Simulation summary

According to r2SCAN+rVV10, ScPdTe$_{3}$ (No. 12) has a volume of 26 Å³ per atom.